Simulation summary

When Rb2ThF6 in P-62m is calculated with r2SCAN meta-GGA, the calculated direct band gap with SOC is 7.17 eV.
We ran r2SCAN+rVV10 and r2SCAN on BiSbSe3 in Pnma and found that its strongest IR peak position is 89 1/cm, its highest infrared intensity among the vibrational modes is 966 km/mol, its combined IR intensity of all vibrational modes is 2248 km/mol and its highest infrared-active longitudinal optical mode frequency is 207 1/cm.